Calculated properties

We ran PET-MAD-S 1.6 (machine-learned potential) on Br substituting for Te (site 4 of 4) in Sn4AsTe7 (space group P-3m1) (1 in 21) (remark: doubtful: it includes the strain energy of another functional's geometry) and found that its ΔE_sub is -0.7 eV.
We ran r²SCAN+D3(BJ)-ATM on a germanium substitutional on aluminum (site 2 of 2) in Sc2InAl3N6 (space group P-3m1, No. 164) (substitution level 1/12) and found that its ΔE_sub is 4.1 eV.
When Ge substituting for Al in InAlSb2 (space group R3m) (1 in 7) is calculated with r2SCAN, the ΔE_sub is 1.4 eV.
We ran HSE06 on an arsenic substitutional on nitrogen (next to 3 Ca, 2 Hf and 1 Zr) in Ca3HfZr2N6 (space group C2/m, No. 12) (substitution level 1/18) (remark: doubtful: it includes the strain energy of another functional's geometry) and found that its ΔE_sub is 3.3 eV.
We ran PBEsol on a lead substitutional on antimony in La3CSb (space group P6_3/mmc, No. 194) (substitution level 1/6) and found that its ΔE_sub is 1.0 eV.
When a scandium substitutional on tantalum (site 1 of 2) in TiTa2NbC4 (space group P4mm, No. 99) (substitution level 1/8) is calculated with SevenNet-l3i5 (machine-learned potential), the ΔE_sub is -0.3 eV.
We ran PBEsol on Bi substituting for Se (site 2 of 3) in Rb2Sb2SSe3 (space group P1) (1 in 12) and found that its ΔE_sub is 2.2 eV.
We ran HSE06 on Cs substituting for K in K2AuMnBr6 (space group P-1) (1 in 6) and found that its ΔE_sub is -0.2 eV.
We ran r2SCAN on a barium substitutional on rubidium in RbLaMo2O8 (space group P4/nnc, No. 126) (substitution level 1/4) and found that its ΔE_sub is -1.0 eV.
When an yttrium substitutional on lanthanum in LaNi2O4 (space group C2/c, No. 15) (substitution level 1/4) is calculated with r2SCAN, the ΔE_sub is -0.5 eV.
When a nickel substitutional on iridium in La2IrPd (space group Fm-3m, No. 225) (substitution level 1/8) is calculated with HSE06, the ΔE_sub is 1.0 eV.
We ran r2SCAN on a tellurium substitutional on sulfur (next to 1 Cd and 3 Hg) in MgCdHg6S8 (space group P-42m, No. 111) (substitution level 1/16) and found that its ΔE_sub is 0.4 eV.